Within r2SCAN+SOC, neutral V_Ir in AgIrZrSc (#216) (32-atom simulation cell) is found to have a density of electronic states g(E) within roughly 0.4 eV on either side of the Fermi level of 0.728 states/eV per atom.
Within BLYP, Ti substituting for Ir in K2NaIrH6 (Fm-3m) (1 in 4) (remark: doubtful: it includes the strain energy of another functional's geometry) is found to have a ΔE_sub of 1.87 eV.
Pt_Ag in TaAgS3 (#63) (1-in-6 replacement) was studied in r2SCAN+SOC, where its density of electronic states g(E) within roughly 0.4 eV on either side of the Fermi level equals 0.173 states/eV per atom.
Within WC, Sn2CdZnSb4 (#82) is found to have a mixing energy relative to ZnSnSb2 and CdSnSb2 in the I-42d structure of 3.273 meV per atom.
Within r2SCAN+D3(BJ), neutral V_Ta in Sn3Ta2Se10 (#2) (30 atoms per supercell, pure elements as reference) is found to have an E_form of 3.90 eV.
Zn substituting for Pt (next to 4 Mg and 8 Pt) in MgPt6Ga (P4/mmm) (1 in 24) was studied in HSE, where its density of electronic states g(E) within roughly 0.4 eV on either side of the Fermi level equals 0.496 states/eV per atom.
Co4PdNi (P-6m2) was studied in PET-OMat-S (machine-learned potential), where its Hill shear modulus equals 87.04 GPa, its E_Hill equals 224.4 GPa, its C11 equals 309.6 GPa, its C12 equals 128.6 GPa, its C13 equals 97.23 GPa and its C33 equals 331.5 GPa.
the (010) Al2InSc2N5 surface (#44) (8.8-Å-thick slab) was studied in HSE12, where its calculated E_g^dir equals 3.136 eV.
Within GGA-PBEsol, the (010) IrZr2P surface (#11) (3.8-Å-thick slab) is found to have a density of electronic states g(E) within roughly 0.2 eV on either side of the Fermi level of 0.832 states/eV per atom.
NiFe2W (#119) was studied in optB86b-vdW, where its density of electronic states g(E) within roughly 0.2 eV on either side of the Fermi level equals 0.727 states/eV per atom, its average Fermi velocity equals 3.359 10⁵ m/s, its near-E_F spin polarization equals -16.47 % and its max. atomic spin moment m_s equals 1.938 μB.
Within r2SCAN+rVV10, the (110) SnNiNb surface (#216) (12.6-Å-thick slab) is found to have a γ_surf of 1.69 J/m2.
Within r²SCAN, neutral V_Se (site 1 of 2) in NiPd3Se6 (#146) (30 atoms per supercell, pure elements as reference) is found to have an E_form of 1.15 eV.